SnHfO$_{4}$ [Cmmm], neutral missing O atom / DFT (r2SCAN) / change of the net moment by a vacancy: 0.00 μB
Sr4CaO5 [I4/m], neutral O vacancy / DFT (r2SCAN) / change of the net moment by a vacancy: 0.00 μB
SnPtTe [Pca2$_{1}$], neutral missing Pt atom / DFT (r2SCAN) / change of the net moment by a vacancy: 0.00 μB
Co$_{6}$Nb$_{5}$Ta$_{2}$ [R$\bar{3}$m], neutral missing Nb atom / DFT (r2SCAN) / change of the net moment by a vacancy: 0.34 μB
Ag$_{3}$Pr$_{2}$CsTe$_{5}$ [Cmcm], neutral missing Te atom / r²SCAN+rVV10 (remark: 4f moments left out) / change of the net moment by a vacancy: 0.00 μB
K$_{3}$AsSe$_{3}$ [P2$_{1}$3], neutral missing As atom / r²SCAN+rVV10 / change of the net moment by a vacancy: 1 μB
Sn$_{3}$Ni$_{3}$Li$_{4}$Sb$_{2}$O$_{16}$ [Cm], neutral missing O atom / r²SCAN+U / change of the net moment by a vacancy: 0.00 μB
Al$_{15}$Fe$_{9}$O$_{32}$ [C2/m], neutral missing Al atom / DFT (r2SCAN) / change of the net moment by a vacancy: 0.51 μB